Simulation summary

With MS-B86bl, we obtain for YMnFeGe2 (space group I-4m2) a N(E) within ~0.2 eV of EF of 0.663 states/eV per atom, a near-EF spin polarization of 31.70 % and a largest local spin magnetic moment μ_spin of 3.199 μ_B.
Calculations on a (100)-oriented surface of LaCu2GaSn (space group P4/nmm) (4.4 Å slab) with hybrid DFT (HSE06) yield a N(E) within ~0.2 eV of EF of 0.630 states/eV per atom.
Calculations on the (100) surface of V7W2Mo2 (space group C2/m) (10.8 Å film) with HSE03 yield a N(E) within ~0.2 eV of EF of 0.838 states/eV per atom.
Calculations on ScTaGa (space group P4/nmm) with hybrid DFT (HSE06) yield a N(E) within ~0.2 eV of EF of 0.273 states/eV per atom.